DFT results

amorphous InGaZnO4, O atom (bonded to 1 In, 2 Ga and 1 Zn; 2.65 Å from the defect) at an O vacancy (charge 0; the missing O was bonded to 3 In and 1 Zn; nearest metals Zn at 1.6 Å, In at 2.0 Å, In at 2.3 Å, In at 2.5 Å and Zn at 3.0 Å); HSE06 on r2SCAN geometries (remark: such values missed their lab check; a learned potential made the glass; the sign means little, as η is near 1); quadrupole coupling C_Q of ¹⁷O: -1.15 MHz